DFT results

TlBr (Cmcm), sheet, 2 layers
functional: LDA
E_vac − E_CBM: 3.14 eV